At the r2SCAN+D4 level, LiCuS (R-3m, #166) shows an E_f of -0.82 eV atom⁻¹. According to r2SCAN+U, FeTiTaO₆ (P4₂nm, #102) has an E_f of -2.81 eV atom⁻¹. According to r2SCAN+rVV10, Ta₃W₄Si₁₄ (C222, #21) (no spin) has an E_f of -0.35 eV atom⁻¹. At the r2SCAN meta-GGA level, Bi₅Ga₂O₅F₆ (P4/mmm, #123) shows an E_f of -1.85 eV atom⁻¹. According to r2SCAN+U, FePt₂ScO₆ (Cccm, #66) has an E_f of -1.72 eV atom⁻¹. According to r2SCAN meta-GGA, MnFe₂Rh₃ (P-3m1, #164) has an E_f of -0.33 eV atom⁻¹. At the r2SCAN meta-GGA level, Li₂Zr₂N₃ (R-3m, #166) shows an E_f of -1.48 eV atom⁻¹. According to r2SCAN meta-GGA, HfP2O7 (P212121) has an E_f of -2.87 eV atom⁻¹. According to r2SCAN meta-GGA, CuP₂Se (C2/m, #12) has an E_f of -0.13 eV atom⁻¹. At the r2SCAN meta-GGA level, ZnMn₄FeN₆ (C2/m, #12) shows an E_f of -0.35 eV atom⁻¹. At the r2SCAN meta-GGA level, CsCuS₂ (Cmcm, #63) shows an E_f of -0.71 eV atom⁻¹. At the r2SCAN meta-GGA level, Li₆TaSe₄Br₃ (R3, #146) shows an E_f of -1.42 eV atom⁻¹. According to rev-vdW-DF2, ZrSiSe (P4/nmm, #129) has an E_f of -1.14 eV atom⁻¹. According to r2SCAN+rVV10, ordered InSe₀.₂₅S₀.₇₅ (Pm, #6) has an E_f of -0.69 eV atom⁻¹. At the r2SCAN+rVV10 level, Y₃S₄ (I-43d, #220) shows an E_f of -2.33 eV atom⁻¹. According to r2SCAN+rVV10, Zn₂AuGaTe₄ (I-42m, #121) has an E_f of -0.38 eV atom⁻¹.